Within r2SCAN+rVV10 with PBEsol's Born charges and ε∞, B1 MgO with 1 substitutional Cd on the Mg sublattice per 16-formula-unit supercell (stress-free, space group Im-3m, pseudocubic axes a ≤ b ≤ c, single domain at 0 K and fixed strain) (remark: this method missed its lab check; r2SCAN+rVV10 misses the rise in permittivity seen in real (Be,Mg)O films) is found to have a mean zero-frequency dielectric permittivity ε(0) of 10.5, an a-axis static dielectric constant of 10.5, a b-axis static k value of 10.5 and a static permittivity parallel to the c axis of 10.5. P42/nmc tetragonal ZrO2 containing 3.12% aluminum and 3.12% vanadium on the metal sites (stress-free, one quasi-random Zr30AlVO64 cell) was studied in r2SCAN+rVV10 (remark: this method missed its lab check), where its average clamped static dielectric constant equals 44.2, its smallest eigenvalue of the static εr tensor at zero strain change equals 19.7, its middle principal static relative permittivity at fixed strain equals 55.1 and its ε_max^S (static, largest principal value) equals 57.7. Within PBEsol, Ruddlesden-Popper Ca4Zr3O10 ((001) film at +2% biaxial strain, space group Pc, the ideal Ruddlesden-Popper cell's axes a ≤ b, single domain at 0 K and fixed strain) (remark: not checked against measurements; the Ruddlesden-Popper cell can't hold tilts that may lower it; the cell is polar, so this may be a frozen ferroelectric's response) is found to have a mean zero-frequency dielectric permittivity ε(0) of 30.9, an out-of-plane static κ of 23.3, an a-axis static dielectric constant of 34.7, a b-axis static k value of 34.7 and a static permittivity parallel to the c axis of 23.3. Within PBEsol, a (111) superlattice of rock-salt MgO and CaO (3 and 1 cation planes in turn, stress-free, space group R-3m, pseudocubic axes a ≤ b ≤ c, single domain at 0 K and fixed strain) (remark: not checked against measurements; r2SCAN+rVV10 misses the rise in permittivity seen in real (Be,Mg)O films) is found to have a mean zero-frequency dielectric permittivity ε(0) of 12.1, a total (electronic + ionic) out-of-plane dielectric constant of 12.1, an a-axis static dielectric constant of 12.1, a b-axis static k value of 12.1 and a static permittivity parallel to the c axis of 12.1. Within r2SCAN, monoclinic (P21/c) Hf0.5Zr0.5O2 with Al on 3.12% of cation sites and H on 1.56% of anion sites (stress-free, one quasi-random Zr16Hf15AlO63H cell) is found to have an average clamped static dielectric constant of 18.4, a smallest eigenvalue of the static εr tensor at zero strain change of 15.3, a middle principal static relative permittivity at fixed strain of 19.2 and an ε_max^S (static, largest principal value) of 20.7. Within LDA, RP-phase Sr5Ti4O13 with 1 Sn_Ti per 2 f.u. (stress-free, space group C2, the ideal Ruddlesden-Popper cell's axes a ≤ b, single domain at 0 K and fixed strain) (remark: the same calculation in r2SCAN+rVV10 missed its lab check; functionals disagree on whether it's polar; its symmetry isn't settled) is found to have a mean zero-frequency dielectric permittivity ε(0) of 127, an a-axis static dielectric constant of 167, a b-axis static k value of 171 and a static permittivity parallel to the c axis of 42.8. polar o-ZrO2 co-doped on the cation sublattice with Sr (3.12%) and Nb (6.25%) (stress-free, one quasi-random Zr29Nb2SrO64 cell) was studied in PBEsol, where its average clamped static dielectric constant equals 27.7, its static dielectric constant along the long a axis at fixed strain equals 23.9, its static dielectric constant along b at fixed strain equals 30.8 and its static k value along the polar c axis at fixed strain equals 28.5. Within HSE06, polar o-Hf0.5Zr0.5O2 co-doped on the cation sublattice with Ba (6.25%) and W (6.25%) (stress-free, one quasi-random Hf14Zr14Ba2W2O64 cell) is found to have an average clamped static dielectric constant of 30.7, a static dielectric constant along the long a axis at fixed strain of 22.6, a static dielectric constant along b at fixed strain of 35.0 and a static k value along the polar c axis at fixed strain of 34.5. perovskite-type BaTiO3 with 2 In on the Ti sublattice and 1 vacancy on the O sublattice per 8 formula units (lowest arrangement found, stress-free, space group P1, pseudocubic axes a ≤ b ≤ c, single domain at 0 K and fixed strain) was studied in LDA (remark: the same calculation in r2SCAN+rVV10 missed its lab check; the cell is polar, so this may be a frozen ferroelectric's response), where its mean zero-frequency dielectric permittivity ε(0) equals 38.3, its a-axis static dielectric constant equals 37.4, its b-axis static k value equals 37.2 and its static permittivity parallel to the c axis equals 40.1. a SrTiO3/SrZrO3 superlattice (perovskite structure, (001) orientation) (1 and 3 cation planes in turn, stress-free, space group Pc, pseudocubic axes a ≤ b, single domain at 0 K and fixed strain) was studied in r2SCAN+rVV10 with PBEsol's Born charges and ε∞ (remark: not checked against measurements; the cell is polar, so this may be a frozen ferroelectric's response; omits the quantum motion that keeps real SrTiO3 non-polar), where its mean zero-frequency dielectric permittivity ε(0) equals 37.2, its total (electronic + ionic) out-of-plane dielectric constant equals 42.2, its a-axis static dielectric constant equals 34.7, its b-axis static k value equals 34.7 and its static permittivity parallel to the c axis equals 42.2. Within HSE06, HfO2 (tetragonal, P42/nmc) with 3.12% of the anions replaced by Se (stress-free, Hf32O62Se2 cell) (remark: the same calculation in r2SCAN+rVV10 missed its lab check; the tetragonal cell is distorted, and is tetragonal only on average) is found to have an average clamped static dielectric constant of 26.2, a smallest eigenvalue of the static εr tensor at zero strain change of 19.0, a middle principal static relative permittivity at fixed strain of 27.6 and an ε_max^S (static, largest principal value) of 32.0. monoclinic P21/c HfO2 co-doped with La (3.12%) and V (3.12%) on the cation sublattice (stress-free, one quasi-random Hf30LaVO64 cell) was studied in LDA, where its average clamped static dielectric constant equals 19.2, its smallest eigenvalue of the static εr tensor at zero strain change equals 15.3, its middle principal static relative permittivity at fixed strain equals 20.2 and its ε_max^S (static, largest principal value) equals 22.1. Within LDA, tetragonal (P42/nmc) ZrO2 with Ho on 12.5% of the cation sites and compensating vacancies on 3.12% of the O sites (stress-free, one quasi-random Zr28Ho4O62 cell) (remark: the same calculation in r2SCAN+rVV10 missed its lab check) is found to have an average clamped static dielectric constant of 32.4, a smallest eigenvalue of the static εr tensor at zero strain change of 26.8, a middle principal static relative permittivity at fixed strain of 34.4 and an ε_max^S (static, largest principal value) of 36.0. vacancy-compensated Ho-doped Pca2₁ ZrO2, Ho on 18.8% of cation sites and vacancies on 4.69% of O sites (stress-free, one quasi-random Zr26Ho6O61 cell) was studied in PBEsol (remark: the polar phase is strongly distorted; a more distorted form of the stress-free polar phase is lower), where its average clamped static dielectric constant equals 30.1, its static dielectric constant along the long a axis at fixed strain equals 23.9, its static dielectric constant along b at fixed strain equals 28.3 and its static k value along the polar c axis at fixed strain equals 38.2. Within LDA, N-doped tetragonal (P42/nmc) Hf0.5Zr0.5O2 with N on 3.12% of anion sites and charge-compensating O vacancies on 1.56% of O sites (clamped to the polar phase's (001) plane at -2% biaxial strain, in its own lowest orientation, one quasi-random Hf16Zr16O61N2 cell) (remark: the same calculation in r2SCAN+rVV10 missed its lab check) is found to have an average clamped static dielectric constant of 35.7, a static ε^S33 in the film frame, with the fourfold axis in the film plane of 46.1, a smallest eigenvalue of the static εr tensor at zero strain change of 20.6, a middle principal static relative permittivity at fixed strain of 38.7 and an ε_max^S (static, largest principal value) of 47.7. Within PBEsol, P42/nmc tetragonal HfO2 containing 3.12% barium and 3.12% tungsten on the metal sites (stress-free, one quasi-random Hf30BaWO64 cell) (remark: the same calculation in r2SCAN+rVV10 missed its lab check; the tetragonal cell is distorted, and is tetragonal only on average) is found to have an average clamped static dielectric constant of 36.9, a smallest eigenvalue of the static εr tensor at zero strain change of 22.0, a middle principal static relative permittivity at fixed strain of 40.4 and an ε_max^S (static, largest principal value) of 48.3. rutile TiO2 with 1 Zn for Ti and 2 Sb for Ti in 16 formula units (lowest arrangement found, stress-free, space group P1, the ideal rutile cell's axes a ≤ b, single domain at 0 K and fixed strain) was studied in r2SCAN+rVV10 with PBEsol's Born charges and ε∞ (remark: this method missed its lab check; the rutile cell can't hold a distortion that may lower it; a very soft mode makes the permittivity uncertain along one axis; functionals disagree on whether it's polar; the cell is polar, so this may be a frozen ferroelectric's response; its symmetry isn't settled; undoped rutile TiO2 comes out much too soft), where its mean zero-frequency dielectric permittivity ε(0) equals 1370, its a-axis static dielectric constant equals 1790, its b-axis static k value equals 1820 and its static permittivity parallel to the c axis equals 500. polar orthorhombic (Pca21) ZrO2 with Sc on 6.25% of the cation sites and Cl on 3.12% of the anion sites (stress-free, one quasi-random Zr30Sc2O62Cl2 cell) was studied in LDA, where its average clamped static dielectric constant equals 24.9, its static dielectric constant along the long a axis at fixed strain equals 21.8, its static dielectric constant along b at fixed strain equals 26.5 and its static k value along the polar c axis at fixed strain equals 26.5. Within HSE06, Hf0.25Zr0.75O2 in the tetragonal P42/nmc structure with Al replacing 6.25% of the cations, charge-balanced by vacancies on 1.56% of the O sites (stress-free, one quasi-random Zr23Hf7Al2O63 cell) (remark: the same calculation in r2SCAN+rVV10 missed its lab check; the cell is held, and may deform if free) is found to have an average clamped static dielectric constant of 51.2, a smallest eigenvalue of the static εr tensor at zero strain change of 18.9, a middle principal static relative permittivity at fixed strain of 47.7 and an ε_max^S (static, largest principal value) of 87.0. Within LDA, C-doped tetragonal (P42/nmc) ZrO2 with C on 1.56% of anion sites and charge-compensating O vacancies on 1.56% of O sites (stress-free, Zr32CO62 cell) (remark: the same calculation in r2SCAN+rVV10 missed its lab check) is found to have an average clamped static dielectric constant of 38.7, a smallest eigenvalue of the static εr tensor at zero strain change of 21.3, a middle principal static relative permittivity at fixed strain of 46.2 and an ε_max^S (static, largest principal value) of 48.7. vacancy-compensated La-doped Pca2₁ Hf0.25Zr0.75O2, La on 6.25% of cation sites and vacancies on 1.56% of O sites (stress-free, one quasi-random Zr23Hf7La2O63 cell) was studied in r2SCAN, where its average clamped static dielectric constant equals 26.0, its static dielectric constant along the long a axis at fixed strain equals 22.6, its static dielectric constant along b at fixed strain equals 27.1 and its static k value along the polar c axis at fixed strain equals 28.2. Within r2SCAN, ZrO2 in the tetragonal P42/nmc structure with Tm replacing 6.25% of the cations, charge-balanced by vacancies on 1.56% of the O sites (stress-free, one quasi-random Zr30Tm2O63 cell) (remark: the same calculation in r2SCAN+rVV10 missed its lab check) is found to have an average clamped static dielectric constant of 46.4, a smallest eigenvalue of the static εr tensor at zero strain change of 20.4, a middle principal static relative permittivity at fixed strain of 57.7 and an ε_max^S (static, largest principal value) of 61.2. Within r2SCAN, P42/nmc tetragonal HfO2 containing 6.25% barium and 12.5% niobium on the metal sites (stress-free, one quasi-random Hf26Nb4Ba2O64 cell) (remark: the same calculation in r2SCAN+rVV10 missed its lab check; the tetragonal cell is distorted, and is tetragonal only on average; the cell is held, and may deform if free) is found to have an average clamped static dielectric constant of 28.4, a smallest eigenvalue of the static εr tensor at zero strain change of 17.5, a middle principal static relative permittivity at fixed strain of 26.3 and an ε_max^S (static, largest principal value) of 41.6. P42/nmc tetragonal ZrO2 containing 6.25% calcium and 12.5% niobium on the metal sites (stress-free, one quasi-random Zr26Nb4Ca2O64 cell) was studied in LDA (remark: the same calculation in r2SCAN+rVV10 missed its lab check; the cell is held, and may deform if free; linear only in small fields; functionals disagree widely), where its average clamped static dielectric constant equals 42.6, its smallest eigenvalue of the static εr tensor at zero strain change equals 24.2, its middle principal static relative permittivity at fixed strain equals 50.6 and its ε_max^S (static, largest principal value) equals 53.1.